Calculated properties

[LC-ωPBE-D3(BJ)/SMD//B3LYP-D4] OH⁻-mediated Si–O bond scission in aqueous SiF₃-OSn(OH)₃ (a molecular model of tin silicate), with 3 extra explicit water molecules and 1 M etchant, via an associative route (remark: this method missed its lab check; the metal has fewer neighbors than in many solids, so may react far more easily than its film; the metal may hold too few waters; forms with a further bridge, which can be much lower, were left out): free energy of activation ΔG_act (25 °C, max. rise from reactants or any prior minimum) = 30.8 kJ/mol, log10(k_Eyring/s⁻¹) per bond at 25 °C with 1 mol/L etchant = 7.4
[LC-ωPBE-D3(BJ)/SMD//B3LYP-D4] the aqueous cleavage of the Zr-O bond of Zr(OH)F2-OZr(OH)3 (a cluster model of ZrO2) by HF2⁻, 3 further explicit waters, etchant at 1 mol/L, a path on which the metal first binds the new group (remark: this method missed its lab check; the metal has fewer neighbors than in many solids, so may react far more easily than its film; the metal may hold too few waters; ωB97M-V's barriers on metals are below measured ones; forms with a further bridge, which can be much lower, were left out): free energy of activation ΔG_act (25 °C, max. rise from reactants or any prior minimum) = 48.2 kJ/mol, log10(k_Eyring/s⁻¹) per bond at 25 °C with 1 mol/L etchant = 4.4
[PBE0-D3(BJ)/SMD//B3LYP-D4] aqueous-phase hydrolysis of the Ge-O linkage by water in the Ge(OH)₃-OGe(OH)₃ cluster representing GeO₂, no extra explicit H2O, [etchant] = 1 M, direct route, no adduct (remark: this method missed its lab check): free energy of activation ΔG_act (25 °C, max. rise from reactants or any prior minimum) = 100.2 kJ/mol, log10 of the reaction rate per bond in 1/s from the Eyring equation for pure water at 25 °C = -4.8
[DLPNO-CCSD(T)/CBS//B3LYP-D4 plus ωB97M-V/SMD solvation] aqueous Si–N bond cleavage in Si(NH₂)(OH)₂-NH₂ (Si3N4 cluster model) by H2O with the assistance of NH₃, with 3 extra explicit water molecules and 1 M etchant, via an associative route (remark: this method missed its lab check; ωB97M-V's Si-N barriers are far below those from measured etch rates): free energy of activation ΔG_act (25 °C, max. rise from reactants or any prior minimum) = 58.3 kJ/mol, log10(k_Eyring/s⁻¹) per bond at 25 °C with 1 mol/L etchant = 2.6
[PBE0-D3(BJ)/SMD//B3LYP-D4] the aqueous cleavage of the Si-O bond of Si(OH)2F-OSiH3 (a cluster model of SiO2) by F⁻, 6 further explicit waters, etchant at 1 mol/L, associative path (remark: this method missed its lab check): free energy of activation ΔG_act (25 °C, max. rise from reactants or any prior minimum) = 59.6 kJ/mol, log10(k_Eyring/s⁻¹) per bond at 25 °C with 1 mol/L etchant = 2.3
[r²SCAN-D4/SMD//B3LYP-D4] the aqueous oxidation of the Si-H bond of SiH2(NH2)-H (a cluster model of hydrogen-rich nitride or polysilazane) by HO2⁻, 3 further explicit waters, etchant at 1 mol/L, multistep oxidation (remark: this method missed its lab check; probably overstates the barrier, as another protonated group would leave first): free energy of activation ΔG_act (25 °C, max. rise from reactants or any prior minimum) = 49.8 kJ/mol, log10(k_Eyring/s⁻¹) per bond at 25 °C with 1 mol/L etchant = 4.1
[PBE0-D3(BJ)/SMD//B3LYP-D4] aqueous oxidation of the Ge-Ge bond of Ge(OH)2-Ge on an edge of a ten-atom cage cut from germanium and capped with H, as on a (100) face (a cluster model of germanium) by H2O2, single-step oxidation in 1 M etchant, 3 extra water molecules treated explicitly (remark: this method missed its lab check; ωB97M-V's barriers for Ge and SiGe are far above those from measured etch rates): free energy of activation ΔG_act (25 °C, max. rise from reactants or any prior minimum) = 117.3 kJ/mol, log10(k_Eyring/s⁻¹) per bond at 25 °C with 1 mol/L etchant = -7.7
[PBE0-D3(BJ)/SMD//B3LYP-D4] hydrolysis of the Si–N bond in the silicon nitride cluster model SiF₃-N(SiH₃)₂ by water in aqueous solution, competing associative path, not the lowest found, 6 extra explicit waters, pure water (remark: this method missed its lab check; ωB97M-V's Si-N barriers are far below those from measured etch rates): free energy of activation ΔG_act (25 °C, max. rise from reactants or any prior minimum) = 41.3 kJ/mol
[LC-ωPBE-D3(BJ)/SMD//B3LYP-D4] the aqueous cleavage of the Si-N bond of Si(NH2)2(OH)-NH2 (a cluster model of silicon nitride) by HF with H3PO4, 3 further explicit waters, etchant at 1 mol/L, its parts already together, an alternative to the lowest path found, associative path (remark: this method missed its lab check; ωB97M-V's Si-N barriers are far below those from measured etch rates): free energy of activation ΔG_act (25 °C, max. rise from reactants or any prior minimum) = 42.2 kJ/mol
[r²SCAN-D4/SMD//B3LYP-D4] hydrolysis of Si(CH₂Cl)(CH₃)₂-OSiH₃ at the Si-O bond by H2O in water (cluster model of a silylated oxide or low-k film), competing associative path, not the lowest found, 3 extra explicit waters, pure water (remark: this method missed its lab check): free energy of activation ΔG_act (25 °C, max. rise from reactants or any prior minimum) = 122.8 kJ/mol
[ωB97M-V/C-PCM//B3LYP-D4] P-O bond-breaking step in PSG wet etching by aqueous HF (cluster model PO(OH)₂-OSi(OH)₃), with 3 extra explicit water molecules and 1 M etchant, via an associative route (remark: this method missed its lab check): free energy of activation ΔG_act (25 °C, max. rise from reactants or any prior minimum) = 120.5 kJ/mol, log10(k_Eyring/s⁻¹) per bond at 25 °C with 1 mol/L etchant = -8.3
[ωB97M-V/SMD//B3LYP-D4] aqueous-phase Sc–N bond scission by HF + H₃O⁺ in the ScN model cluster Sc(OH)F(H₂O)-NHSc(OH)₂(H₂O), 1 M pre-complexed etchant, +3 explicit H2O, new metal-ligand bond forms first (remark: this method missed its lab check; the metal has fewer neighbors than in many solids, so may react far more easily than its film; the metal may hold too few waters; ωB97M-V's barriers on metals are below measured ones; forms with a further bridge, which can be much lower, were left out): free energy of activation ΔG_act (25 °C, max. rise from reactants or any prior minimum) = 58.7 kJ/mol, common logarithm of the transition-state theory (TST) rate per bond per second with 1 molar pre-associated etchant at 25 °C = 2.5